DFT results

transition-state theory on rev-vdW-DF2//r2SCAN+rVV10 gives the reaction O-H* + HfCpCl3 → O-HfCl3* + CpH (HfCpCl3 = trichloro(cyclopentadienyl)hafnium) at a full inhibitor layer of aniline (bound by aniline + OH* → C6H6N* + H2O; 4.2 per nm²), less one molecule per cell, on amorphous HfO2 with 6.7 OH per nm² (1.19 nm² cell, gas at 10 Pa) (remark: not checked against measurements; one patch of a glass that a learned potential made; with estimated vibrations) a log10 of the rate constant from the adsorbed state in s⁻¹ at 250 °C of -1.5.